First-principles data

In8P3As2Sb3 in Pm by TPSS (remark: doubtful: it includes the strain energy of another functional's geometry) => formation energy per atom -0.11 eV atom⁻¹
RuTa in R-3m by GGA-PBE (remark: doubtful: it includes the strain energy of another functional's geometry) => formation energy per atom 0.01 eV atom⁻¹
Ni4CdGe in P-6m2 by WC => formation energy per atom -0.03 eV atom⁻¹
B3AlN2As2 in P3m1 by GGA-PBEsol => formation energy per atom -0.21 eV atom⁻¹
NiCo2Si6 in I4/mmm by GGA-PBE => formation energy per atom -0.46 eV atom⁻¹
Hf2Si3C3Sn2 in R3m by r²SCAN (remark: doubtful: it includes the strain energy of another functional's geometry) => formation energy per atom 0.38 eV atom⁻¹
PtIrW2 in Pmm2 by MACE-MPA-0 (machine-learned potential) => formation energy per atom -0.27 eV atom⁻¹
Pb2RbCsCl6 in P4/mmm by GGA-PBEsol => formation energy per atom -1.53 eV atom⁻¹
SrTiO3 (strontium titanate) in R3m by GGA-PBE => formation energy per atom -3.12 eV atom⁻¹ [lab value: SrTiO3 (cubic, Pm-3m): formation enthalpy = -1670.7 kJ/mol (298 K)]
ordered Cs0.5K0.5H in R-3m by LDA (remark: doubtful: it includes the strain energy of another functional's geometry) => formation energy per atom -0.29 eV atom⁻¹
Cr11MnAsP6 in Pm by GGA-PBE => formation energy per atom -0.34 eV atom⁻¹
ordered ZrSb1.25P0.75 in Pm by GGA-PBE (remark: doubtful: it includes the strain energy of another functional's geometry) => formation energy per atom -0.58 eV atom⁻¹
B2NP in P-6m2 by PBE+D3(BJ) => formation energy per atom 0.16 eV atom⁻¹
HgPBr in Cm by PBE+D4 (remark: doubtful: it includes the strain energy of another functional's geometry) => formation energy per atom -0.07 eV atom⁻¹
Ge2ScSb3Se8 in C222 by GGA-PBE (remark: doubtful: it includes the strain energy of another functional's geometry) => formation energy per atom -0.36 eV atom⁻¹
Ca2FeCoO6 in Fm-3m by GGA-PBEsol => formation energy per atom -1.95 eV atom⁻¹
Al5Sb4Bi in I-4m2 by PET-OMAD-S (machine-learned potential) => formation energy per atom -0.07 eV atom⁻¹
Cs2CdPbF6 in Fm-3m by GGA-PBEsol => formation energy per atom -2.48 eV atom⁻¹
Al6Fe2Mn4Ho in Immm by GGA-PBE => formation energy per atom -0.29 eV atom⁻¹
Al4PSb3 in Pmm2 by GGA-PBEsol => formation energy per atom -0.19 eV atom⁻¹
ordered In0.5Ga0.5Te in R3m by optB88-vdW => formation energy per atom -0.34 eV atom⁻¹
SnHfZn4O8 in P2/m by r²SCAN => formation energy per atom -2.14 eV atom⁻¹
Ni3Pt2CoSi6 in P4mm by GGA-PBEsol => formation energy per atom -0.56 eV atom⁻¹
W2Ta2S5Te3 in Cm by PBE+D3(BJ) => formation energy per atom -0.71 eV atom⁻¹